First-principles data

Co1 Cu1 Sc1 Si2 [I-4m2] was studied in DFT-r2SCAN (remark: metallic, and in good metals electrons carry most of the heat), where its ratio of bulk modulus to shear modulus equals 1.73, its longitudinal elastic wave velocity (vl) equals 6.86 km/s, its transverse wave speed cT equals 3.92 km/s, its vm equals 4.36 km/s, its Debye characteristic temperature equals 537 K and its minimum lattice thermal conductivity κ_min equals 1.4 W/(m K).

Within r2SCAN+U, Co1 O8 P2 W1 [P21/m] is found to have a ratio of bulk modulus to shear modulus of 1.58, a longitudinal elastic wave velocity (vl) of 4.63 km/s, a transverse wave speed cT of 2.71 km/s, a vm of 3.00 km/s, a Debye characteristic temperature of 392 K and a minimum lattice thermal conductivity κ_min of 1.1 W/(m K).

Ir2 Pt1 V3 [P4/mmm] was studied in DFT-r2SCAN (remark: metallic, and in good metals electrons carry most of the heat), where its ratio of bulk modulus to shear modulus equals 2.03, its longitudinal elastic wave velocity (vl) equals 5.48 km/s, its transverse wave speed cT equals 2.99 km/s, its vm equals 3.33 km/s, its Debye characteristic temperature equals 414 K and its minimum lattice thermal conductivity κ_min equals 1.1 W/(m K).

Within DFT-r2SCAN, Co1 Sn4 Y2 [Amm2] (remark: metallic, and in good metals electrons carry most of the heat) is found to have a ratio of bulk modulus to shear modulus of 2.01, a longitudinal elastic wave velocity (vl) of 4.08 km/s, a transverse wave speed cT of 2.23 km/s, a vm of 2.49 km/s, a Debye characteristic temperature of 258 K and a minimum lattice thermal conductivity κ_min of 0.58 W/(m K).

Within r2SCAN+rVV10, Ba2InAsO [P21/m] is found to have a ratio of bulk modulus to shear modulus of 2.05, a longitudinal elastic wave velocity (vl) of 3.63 km/s, a transverse wave speed cT of 1.98 km/s, a vm of 2.20 km/s, a Debye characteristic temperature of 214 K and a minimum lattice thermal conductivity κ_min of 0.45 W/(m K).

CsEuPSe4 [P21/m] was studied in r2SCAN+rVV10, where its ratio of bulk modulus to shear modulus equals 3.08, its longitudinal elastic wave velocity (vl) equals 2.32 km/s, its transverse wave speed cT equals 1.10 km/s, its vm equals 1.24 km/s, its Debye characteristic temperature equals 118 K and its minimum lattice thermal conductivity κ_min equals 0.26 W/(m K).

Ge4 Nb3 Ti3 [Amm2] was studied in DFT-r2SCAN (remark: metallic, and in good metals electrons carry most of the heat), where its ratio of bulk modulus to shear modulus equals 1.73, its longitudinal elastic wave velocity (vl) equals 6.35 km/s, its transverse wave speed cT equals 3.63 km/s, its vm equals 4.03 km/s, its Debye characteristic temperature equals 473 K and its minimum lattice thermal conductivity κ_min equals 1.2 W/(m K).

Ag1 Au2 La4 Pd1 [R-3m] was studied in DFT-r2SCAN (remark: metallic, and in good metals electrons carry most of the heat), where its ratio of bulk modulus to shear modulus equals 4.52, its longitudinal elastic wave velocity (vl) equals 3.10 km/s, its transverse wave speed cT equals 1.28 km/s, its vm equals 1.45 km/s, its Debye characteristic temperature equals 145 K and its minimum lattice thermal conductivity κ_min equals 0.35 W/(m K).

In3 Ti5 [Cmmm] was studied in DFT-r2SCAN (remark: metallic, and in good metals electrons carry most of the heat), where its ratio of bulk modulus to shear modulus equals 2.10, its longitudinal elastic wave velocity (vl) equals 5.07 km/s, its transverse wave speed cT equals 2.74 km/s, its vm equals 3.06 km/s, its Debye characteristic temperature equals 341 K and its minimum lattice thermal conductivity κ_min equals 0.83 W/(m K).

Au1 O3 Se1 [P-1] was studied in r2SCAN+rVV10, where its ratio of bulk modulus to shear modulus equals 2.02, its longitudinal elastic wave velocity (vl) equals 2.50 km/s, its transverse wave speed cT equals 1.37 km/s, its vm equals 1.52 km/s, its Debye characteristic temperature equals 179 K and its minimum lattice thermal conductivity κ_min equals 0.46 W/(m K).

Cd2 Pr1 [P6/mmm] was studied in DFT-r2SCAN (remark: metallic, and in good metals electrons carry most of the heat), where its ratio of bulk modulus to shear modulus equals 2.07, its longitudinal elastic wave velocity (vl) equals 3.27 km/s, its transverse wave speed cT equals 1.77 km/s, its vm equals 1.98 km/s, its Debye characteristic temperature equals 198 K and its minimum lattice thermal conductivity κ_min equals 0.43 W/(m K).

Ir1 Rh6 Zn1 [P4/mmm] was studied in DFT-r2SCAN (remark: metallic, and in good metals electrons carry most of the heat), where its ratio of bulk modulus to shear modulus equals 1.92, its longitudinal elastic wave velocity (vl) equals 5.82 km/s, its transverse wave speed cT equals 3.23 km/s, its vm equals 3.60 km/s, its Debye characteristic temperature equals 447 K and its minimum lattice thermal conductivity κ_min equals 1.2 W/(m K).

Al1 Ir2 Ni1 Ti3 Zn2 [Amm2] was studied in DFT-r2SCAN (remark: metallic, and in good metals electrons carry most of the heat), where its ratio of bulk modulus to shear modulus equals 2.54, its longitudinal elastic wave velocity (vl) equals 5.31 km/s, its transverse wave speed cT equals 2.70 km/s, its vm equals 3.02 km/s, its Debye characteristic temperature equals 370 K and its minimum lattice thermal conductivity κ_min equals 1.0 W/(m K).

Within r2SCAN+rVV10, C14H8N2O2 [P21/c] is found to have a ratio of bulk modulus to shear modulus of 2.04, a longitudinal elastic wave velocity (vl) of 3.64 km/s, a transverse wave speed cT of 1.98 km/s, a vm of 2.21 km/s, a Debye characteristic temperature of 308 K and a minimum lattice thermal conductivity κ_min of 0.93 W/(m K).

Ni4PdAlAs [P4/mmm] was studied in DFT-r2SCAN (remark: metallic, and in good metals electrons carry most of the heat), where its ratio of bulk modulus to shear modulus equals 2.13, its longitudinal elastic wave velocity (vl) equals 6.01 km/s, its transverse wave speed cT equals 3.23 km/s, its vm equals 3.61 km/s, its Debye characteristic temperature equals 462 K and its minimum lattice thermal conductivity κ_min equals 1.3 W/(m K).

Within DFT-r2SCAN, La2ScZrPt2 [Ibam] (remark: metallic, and in good metals electrons carry most of the heat) is found to have a ratio of bulk modulus to shear modulus of 3.93, a longitudinal elastic wave velocity (vl) of 3.60 km/s, a transverse wave speed cT of 1.57 km/s, a vm of 1.77 km/s, a Debye characteristic temperature of 180 K and a minimum lattice thermal conductivity κ_min of 0.43 W/(m K).